First-principles data

Q: What does r2SCAN+rVV10 give for Cd2 K2 S4 Sr1 [C2/m]?
A: The mean Bader charge (K) is 0.83 e, the mean Bader charge (Sr) is 1.50 e, the mean Bader charge (Cd) is 0.80 e and the mean Bader charge (S) is -1.19 e.

Task: estimate the r2SCAN+rVV10 result for La3 Se6 Y1 [R-3].
Answer: mean Bader charge (La) 1.88 e, mean Bader charge (Y) 1.97 e and mean Bader charge (Se) -1.27 e

Q: What does r2SCAN+rVV10 give for Ba4In5Bi6 [Cmc21]?
A: The mean Bader charge (Ba) is 1.27 e, the mean Bader charge (In) is 0.07 e and the mean Bader charge (Bi) is -0.90 e.

Q: What does r²SCAN give for Li1 Mo1 Na1 O4 [Cmcm]?
A: The mean Bader charge (Na) is 0.89 e, the mean Bader charge (Li) is 0.91 e, the mean Bader charge (Mo) is 2.69 e and the mean Bader charge (O) is -1.12 e.

Q: What does r²SCAN give for Ba3Sr3In2Ga [P-62m]?
A: The mean Bader charge (Ba) is 0.90 e, the mean Bader charge (Sr) is 1.22 e, the mean Bader charge (In) is -2.13 e and the mean Bader charge (Ga) is -2.12 e.

Q: What does r2SCAN+rVV10 give for Rb2AcNpTe4 [P2/m]?
A: The mean Bader charge (Rb) is 0.78 e, the mean Bader charge (Ac) is 1.91 e, the mean Bader charge (Np) is 1.71 e and the mean Bader charge (Te) is -1.30 e.

Q: What does r²SCAN give for Au8 Si1 [I4/mmm]?
A: The mean Bader charge (Au) is -0.07 e and the mean Bader charge (Si) is 0.57 e.

Q: What does r²SCAN give for Ge4 Mg1 Pt3 Y2 [P-4m2]?
A: The mean Bader charge (Y) is 1.79 e, the mean Bader charge (Mg) is 1.60 e, the mean Bader charge (Pt) is -1.46 e and the mean Bader charge (Ge) is -0.20 e.

Task: estimate the r²SCAN result for Gd2 Hf1 O5 [Pnma].
Answer: mean Bader charge (Gd) 2.18 e, mean Bader charge (Hf) 2.60 e and mean Bader charge (O) -1.39 e

Task: estimate the r²SCAN result for Au2 Pd3 Sb2 [C2/m].
Answer: mean Bader charge (Pd) -0.24 e, mean Bader charge (Au) -0.21 e and mean Bader charge (Sb) 0.56 e

Q: What does r²SCAN give for As4 Ni2 Sr3 [C2/m]?
A: The mean Bader charge (Sr) is 1.40 e, the mean Bader charge (Ni) is -0.32 e and the mean Bader charge (As) is -0.89 e.

Q: What does r2SCAN+U give for Ca1 O6 V1 Y2 [P1]?
A: The mean Bader charge (Ca) is 1.55 e, the mean Bader charge (Y) is 2.22 e, the mean Bader charge (V) is 2.22 e and the mean Bader charge (O) is -1.37 e.

Task: estimate the r²SCAN result for Ag1 Mg3 Pt1 [Cmcm].
Answer: mean Bader charge (Mg) 1.50 e, mean Bader charge (Pt) -2.95 e and mean Bader charge (Ag) -1.54 e

Q: What does r²SCAN give for As4 Mg1 Rh6 [P-6m2]?
A: The mean Bader charge (Mg) is 1.65 e, the mean Bader charge (Rh) is -0.23 e and the mean Bader charge (As) is -0.07 e.

Q: What does r²SCAN give for Al4 Ce1 Ni1 [Cmcm]?
A: The mean Bader charge (Ce) is 1.16 e, the mean Bader charge (Ni) is -3.49 e and the mean Bader charge (Al) is 0.58 e.

Task: estimate the r²SCAN result for Sc12 Y1 Zr5 [C2/m].
Answer: mean Bader charge (Y) 0.79 e, mean Bader charge (Sc) 0.53 e and mean Bader charge (Zr) -1.40 e

Q: What does r2SCAN+U give for Sr4MnSn3O12 [Im-3m]?
A: The mean Bader charge (Sr) is 1.64 e, the mean Bader charge (Mn) is 2.05 e, the mean Bader charge (Sn) is 2.63 e and the mean Bader charge (O) is -1.37 e.

Task: estimate the r²SCAN result for La3IrPd [C2/m].
Answer: mean Bader charge (La) 1.20 e, mean Bader charge (Ir) -2.00 e and mean Bader charge (Pd) -1.60 e

Task: estimate the r²SCAN result for Hf6 In1 Sb2 [P-62m].
Answer: mean Bader charge (Hf) 0.93 e, mean Bader charge (In) -1.82 e and mean Bader charge (Sb) -1.87 e

Q: What does r²SCAN give for Os1 Re1 Ti2 [Fm-3m]?
A: The mean Bader charge (Ti) is 1.43 e, the mean Bader charge (Re) is -1.18 e and the mean Bader charge (Os) is -1.68 e.

Q: What does r²SCAN give for Cs1 La1 O8 W2 [C2/c]?
A: The mean Bader charge (Cs) is 0.88 e, the mean Bader charge (La) is 2.28 e, the mean Bader charge (W) is 3.06 e and the mean Bader charge (O) is -1.16 e.

Task: estimate the r2SCAN+rVV10 result for K2UZrS6 [P21/c].
Answer: mean Bader charge (K) 0.84 e, mean Bader charge (U) 2.20 e, mean Bader charge (Zr) 2.20 e and mean Bader charge (S) -1.01 e

Task: estimate the r²SCAN result for O8 Sb1 Sn2 Tl1 [Cmmm].
Answer: mean Bader charge (Tl) 1.75 e, mean Bader charge (Sn) 2.61 e, mean Bader charge (Sb) 3.11 e and mean Bader charge (O) -1.26 e

Task: estimate the r2SCAN+rVV10 result for I8 In3 Sn1 Tl3 [R-3m].
Answer: mean Bader charge (Tl) 0.58 e, mean Bader charge (In) 0.64 e, mean Bader charge (Sn) 0.99 e and mean Bader charge (I) -0.58 e

Task: estimate the r²SCAN result for Fe6 Ge6 Zr1 [P6/mmm].
Answer: mean Bader charge (Zr) 1.49 e, mean Bader charge (Fe) 0.15 e and mean Bader charge (Ge) -0.40 e

Q: What does r²SCAN give for Ag2 Pt7 Y3 [R-3m]?
A: The mean Bader charge (Y) is 1.83 e, the mean Bader charge (Pt) is -0.74 e and the mean Bader charge (Ag) is -0.14 e.

Task: estimate the r2SCAN+U+rVV10 result for Cs2 Ga1 I6 Ti1 [Immm].
Answer: mean Bader charge (Cs) 0.85 e, mean Bader charge (Ga) 0.61 e, mean Bader charge (Ti) 1.62 e and mean Bader charge (I) -0.66 e

Q: What does r²SCAN give for RbY(SeO4)2 [P-3m1]?
A: The mean Bader charge (Rb) is 0.91 e, the mean Bader charge (Y) is 2.38 e, the mean Bader charge (Se) is 3.05 e and the mean Bader charge (O) is -1.17 e.

Task: estimate the r²SCAN result for Ca1 Cu1 Ga2 Zn1 [I-4m2].
Answer: mean Bader charge (Ca) 1.40 e, mean Bader charge (Cu) -0.38 e, mean Bader charge (Zn) -0.16 e and mean Bader charge (Ga) -0.43 e

Task: estimate the r²SCAN result for AuCu3-type PuPb3.
Answer: mean Bader charge (Pu) 1.17 e and mean Bader charge (Pb) -0.39 e

Task: estimate the r²SCAN result for F6 Ge1 K1 Na1 [Pnma].
Answer: mean Bader charge (K) 0.92 e, mean Bader charge (Na) 0.92 e, mean Bader charge (Ge) 2.79 e and mean Bader charge (F) -0.77 e

Task: estimate the r2SCAN+rVV10 result for Se7 Sr5 [P-1].
Answer: mean Bader charge (Sr) 1.51 e and mean Bader charge (Se) -1.08 e